PBE+D3(BJ) gives ReSSe [P-6m2] a mass per unit volume of 9.197 g/cc, an average nearest-neighbor distance of 2.466 Å, a lattice parameter a of 3.168 Å, a cell length c of 12.35 Å and a ⟨d_NN⟩ (Re site, 6-fold coordination) of 2.466 Å.

LDA (VWN) gives an atomically thin sheet of Ga2Se2Te an average DOS within approximately ±0.2 eV of the Fermi level of 0.287 states/eV per atom.